DFT results

We ran PBEsol on LuScSi2O7 (C2/c) and found that its E_form is -3.28 eV per atom.
When LiVC2O6 (R-3) is calculated with PBE+U, the net magnetic moment μ is 0.20 μB/atom.
We ran PBEsol on MgZn3S4 (P3m1) (uniaxial strain ε = -1.2% along [0001]) and found that its a is 3.845 Å, its unit cell dimension c is 12.45 Å, its mass density is 3.632 g/cc, its mean nearest-neighbour (NN) spacing is 2.327 Å, its smallest first-neighbour distance of magnesium is 2.384 Å and its distance from magnesium to the furthest atom in its first coordination sphere is 2.438 Å.
When AuScO2 (R-3m) is calculated with PET-OMAD-S (machine-learned potential), the B0 is 148 GPa.
We ran MACE-MPA-0 (machine-learned potential) on Ga2Al2AsSb3 (R3m) and found that its cell volume per atom is 28.4 A^3/atom.
When CsCl-type BeNi ((001)-plane biaxial strain: -1.6%) is calculated with PET-MAD-S 1.6 (machine-learned potential) (remark: without LO-TO splitting), the maximum zone-center phonon frequency (no LO-TO splitting) is 512 1/cm.
When Zr7P4O8 (P-1) (uniaxial strain ε = +1.5% along [010]) is calculated with SevenNet-0 (machine-learned potential), the cell volume per atom is 16.6 A^3/atom.
We ran PET-OMat-S (machine-learned potential) on CsCl-type PdCu and found that its shear modulus (VRH average) is 44.30 GPa, its Young's modulus (Voigt–Reuss–Hill average) is 121.0 GPa, its elastic tensor component C11 is 168.8 GPa, its elastic tensor component C12 is 141.5 GPa, its elastic tensor component C44 is 92.00 GPa and its ν_VRH is 0.366.